[r2SCAN] Nb3WIr2Pt6 (Pmm2): energy above the lowest-energy combination of other phases = 41 meV atom⁻¹, electronic DOS g(EF) = 0.52 per eV per atom
[r2SCAN] BaLaZr3Os2SnS (P4/nmm, no. 129): energy above the lowest-energy combination of other phases = 16 meV atom⁻¹, energy of cohesion = 6.09 eV atom⁻¹, electronic DOS g(EF) = 0.37 per eV per atom
[r2SCAN] calcium gold silicide Ca8Au3Si12 (Amm2, no. 38): energy above the lowest-energy combination of other phases = 26 meV atom⁻¹
[r2SCAN] scandium molybdenum indium carbide ScMo2In2C2 (P63/mmc, no. 194): energy above the lowest-energy combination of other phases = 8 meV atom⁻¹, electronic DOS g(EF) = 0.54 per eV per atom
[r2SCAN] HfZrO4 (Cmmm): energy above the lowest-energy combination of other phases = 52 meV atom⁻¹
[r2SCAN] LiZnBeAlS4 (Pc): energy above the lowest-energy combination of other phases = 23 meV atom⁻¹
[r2SCAN] lithium carbide Li2C2 (Cmce, no. 64): energy above the lowest-energy combination of other phases = 19 meV atom⁻¹
[r2SCAN] Ba7In4HfTa4O24 (R3m): energy above the lowest-energy combination of other phases = 27 meV atom⁻¹, energy of cohesion = 6.24 eV atom⁻¹
[r2SCAN] Mg13TeS12 (C2/m, no. 12): energy above the lowest-energy combination of other phases = 31 meV atom⁻¹
[r2SCAN] strontium zirconium nitride SrZrN2 (P4/nmm, no. 129): energy above the lowest-energy combination of other phases = -88 meV atom⁻¹
[r2SCAN+U] magnesium chromium vanadium oxide Mg24CrV5O30 (P1, no. 1): energy above the lowest-energy combination of other phases = 29 meV atom⁻¹
[r2SCAN+D4] AsTe2 (C2, no. 5): energy above the lowest-energy combination of other phases = 35 meV atom⁻¹